{"compound": "loss of one H atom from adsorbed HCOOH to the Ir(111) surface, leaving COOH* and H*, at a CO precoverage of 3.9 per nm²", "system": "cell cross-section 1.03 nm^2", "method": "harmonic transition-state theory on optB88-vdW//rev-vdW-DF2", "remark": "the same calculation in rev-vdW-DF2 missed its lab check on clean surfaces' barriers; any barrier to entering the layer is left out", "log10 of the reaction probability per collision from the gas (300 °C, if the layer doesn't block it)": -5.3}
{"compound": "Y:HfO2 in the antipolar Pbca phase, 12.5 cation% Y, with compensating V_O on 3.12% of O sites", "system": "polar-phase (111) in-plane lattice, ε_∥ = -2%, this phase in its lowest-energy epitaxial orientation, single quasirandom Hf28Y4O62 supercell", "method": "DFT (LDA)", "remark": "not checked against measurements", "energy relative to the polar Pca21 film [meV per formula unit]": 4.1}
{"compound": "amorphous indium-zinc oxide (1:2 In:Zn)", "system": "O vacancy holding one H (charge 0; as H on metal; the missing O was bonded to 1 In and 3 Zn; nearest metals Zn at 2.0 Å, Zn at 2.3 Å, Zn at 2.3 Å, In at 2.4 Å and Zn at 2.7 Å)", "method": "DFT (r2SCAN)", "remark": "not checked against measurements; a learned potential made the glass; it may ionize in a larger cell; this form is never the stable one in HSE06", "standard deviation of the whole ESR pattern from In, Ga and H hyperfine splittings [mT]": 8.3, "standard deviation of the whole ESR pattern from In, Ga and H hyperfine splittings (without the nucleus that adds most) [mT]": 7.4, "participation ratio of the spin (as a share of a cell of about 160 atoms)": 0.055}
{"compound": "gaseous BCl(OtBu)", "system": "name: (tert-butoxo)chloroboron", "method": "binary-encounter-Bethe (BEB) theory on G0W0 levels//ωB97X-D3(BJ)", "remark": "not checked against measurements", "electron-impact ionization rate coefficient (Maxwellian electrons, kT = 2 eV) [m³/s]": 3.8e-16, "electron-impact ionization rate coefficient (Maxwellian electrons, kT = 3 eV) [m³/s]": 3.1e-15, "electron-impact ionization rate coefficient (Maxwellian electrons, kT = 5 eV) [m³/s]": 2.1e-14, "electron-impact ionization rate coefficient (Maxwellian electrons, kT = 10 eV) [m³/s]": 1.2e-13}
{"compound": "lone H2O molecule on free-standing graphene with a one-ring nanopore of six missing atoms", "method": "RPBE-D3(0) on r²SCAN+rVV10 geometries", "remark": "r2SCAN+rVV10 missed its lab check on the few such cases measured; one such state, which may not be the lowest", "energy relative to the free gas (dissociated and chemisorbed) [eV]": -7.28}
{"compound": "an extra B atom in amorphous Ni55W45", "system": "relaxed from the largest voids, mean over sites", "method": "DFT (r2SCAN)", "remark": "this method missed its lab check; a learned potential made the glass; single hops understate the barrier to diffusion", "barrier of the easiest single hop [eV]": 1.37}
{"compound": "amorphous indium gallium zinc oxide with an atomic ratio of In:Ga:Zn = 10:1:1", "system": "O atom (neighbours In at 2.09 Å (which has 4 O), In at 2.11 Å (6 O), In at 2.14 Å (5 O); 2.74 Å from the defect) at interstitial H (charge -1; as H on metal; nearest metals In at 1.7 Å, In at 2.0 Å, In at 3.1 Å, In at 3.5 Å and Ga at 3.7 Å)", "method": "LAK ΔSCF on r²SCAN geometries", "remark": "not checked against measurements; a learned potential made the glass; usually not the lowest form at this charge; without the cell's charged background, about 0.2 eV higher per unit of positive charge", "core-level O 1s binding-energy shift (relative to its element's mean in the defect-free film) [eV]": -0.36}
{"compound": "TiAl3", "space_group": "I4/mmm", "system": "Os(Ti)", "method": "DFT (r2SCAN)", "remark": "not checked against measurements", "solution energy (against bulk Os and bulk Ti) [eV]": 0.52}
{"compound": "OH-terminated m-ZrO2(-111) (4.5 bridging OH nm⁻²)", "system": "surface O atom (bonded to H and Zr, and to C of the adsorbate; 0.8 Å above the adsorbate-free surface's top heavy atom) beside intact adsorbed butanal, adsorbed at an areal density of 0.75/nm²", "method": "PBEsol ΔSCF on r²SCAN+rVV10 geometries", "remark": "its lab check passed, but had no case like this; a bond of the surface opens", "core-level O 1s binding energy (from the vacuum level of the adsorbate-free surface, calibrated to one measured line) [eV]": 537.63, "core-level O 1s binding-energy shift (relative to the substrate's own line) [eV]": 2.80}
{"compound": "ordered Hf0.5Zr0.5O2", "space_group": "Pc", "system": "Ga(Hf)-V(O) associate, polar orthorhombic, layer-by-layer Hf/Zr ordering on (001), defect charge +2, total spin 1/2, O site (nearest neighbors: 2 Hf + 1 Zr, avg. 2.11 Å), defect point group ≈ C1", "method": "DD-PBE0 on HSE06 geometries", "net spin on all the Ga atoms [electrons]": -0.01, "net spin on all the Hf atoms [electrons]": -0.01, "net spin on all the O atoms [electrons]": 1.03, "net spin on all the Zr atoms [electrons]": -0.02}
{"compound": "amorphous In-Ga-Zn oxide (In:Ga:Zn = 5:1:3)", "system": "O atom (bonded to 3 In and 1 Zn; to 2 In and 2 Zn without the defect; 3.73 Å from the defect) at an O vacancy (charge +2; the missing O was bonded to 1 In, 1 Ga and 1 Zn; nearest metals Ga at 1.8 Å, Zn at 2.1 Å, In at 2.4 Å, Zn at 3.3 Å and In at 3.4 Å)", "method": "DFT (r2SCAN)", "remark": "such values missed their lab check; a learned potential made the glass", "quadrupole coupling C_Q of ¹⁷O [MHz]": -1.84, "field-gradient asymmetry η": 0.50}
{"compound": "bare Mo(110)", "system": "band of the symmetric C-H stretch of CH3 bonded to C (one mode per cell) at the reacting site after the step ZnEt2 → ZnEt* + Et*, 1.1 nm² cell", "method": "DFT-PBEsol", "remark": "such values missed their lab check in r2SCAN+rVV10; the product may have lower forms", "harmonic wavenumber [cm-1]": 2914}
{"compound": "intermediate of the gas-phase ligand exchange Ru(acac)2(CO)2 + Al(CH3)2Cl → Ru(acac)Cl(CO)2 + Al(acac)(CH3)2", "system": "singlet, with both the old and the new bonds; acac: acetylacetonate", "method": "PW6B95-D3(BJ)//ωB97X-D3(BJ)", "remark": "not checked against measurements", "enthalpy at 298 K relative to the separated reactants [kJ/mol]": -94.2}
{"compound": "*ZnF2 → *ZnF + *F over Pt(111)", "method": "rev-vdW-DF2", "remark": "this method puts whole depositions too far uphill", "reaction energy (each species adsorbed separately) [eV]": 0.16}
{"compound": "oxygen vacancy with an added hydrogen atom near the interface of monoclinic HfO2(001) deposited on amorphous SiO2", "system": "m-HfO2 side of interface 1, defect-interface separation 2.5 Å", "method": "hybrid DFT (HSE06)", "remark": "one site in one model; a metastable level; the passivant doesn't stay bonded at the defect; a nearby site is lower; a lower state of another sort isn't counted; its depth differs with its charge; this method missed its lab check", "transition level above valence band of monoclinic HfO2 (+2/+1) [eV]": 2.13}
{"compound": "α-cristobalite SiO2(101) with 4.9 single silanols per nm²", "system": "etch step (*O)SiF2(CH3) + HF(g) + H2O(g) → *OH + H2O(g) + SiF3(CH3)(g) (HF breaking the last Si-O back bond, with H2O as the proton's relay), 1.63 nm² cell", "method": "RPBE//r²SCAN+rVV10", "remark": "not checked against measurements", "co-adsorption energy of both molecules before reaction (negative if bound) [eV]": -0.85, "reaction energy (from the separated reactants to the separated products) [eV]": -0.34, "reaction energy (from the separated reactants to the adsorbed products, before desorption) [eV]": -0.62, "desorption energy of both gaseous products [eV]": 0.28}